Calculated properties

Bi$_3$Au$_2$Ca$_3$ [Cmcm, orthorhombic] by r²SCAN+rVV10 => density of electronic states at ε$_F$ 0.33 per eV per atom
Ga$_4$RhLaGe$_2$ [P4/mmm, tetragonal] by r²SCAN => density of electronic states at ε$_F$ 0.29 per eV per atom
Al$_3$RuLa$_{10}$ [P6$_3$/mmc, hexagonal] by r²SCAN => density of electronic states at ε$_F$ 0.94 per eV per atom
PtIr$_3$La$_2$Ge$_4$ [P$\bar{4}$m2, tetragonal] by r²SCAN => density of electronic states at ε$_F$ 0.48 per eV per atom